{"compound": "Zn(IO3)2", "space_group": "P21", "method": "r2SCAN+rVV10", "net magnetic moment μ [μB/atom]": 0.00}
{"compound": "lithium iron vanadium sulfide LiFe2VS4", "space_group": "P-42m, No. 111", "method": "r2SCAN+rVV10", "calculated density [g/cm^3]": 3.19, "decomposition energy (negative if stable) [meV per atom]": 58, "E_coh [eV atom⁻¹]": 4.49}
{"compound": "Si2O(BO3)2", "space_group": "Cm", "method": "r2SCAN", "E_f [eV atom⁻¹]": -2.77}
{"compound": "ThNiSn", "space_group": "F-43m", "method": "HSE06", "computed electronic band gap [eV]": 0.57}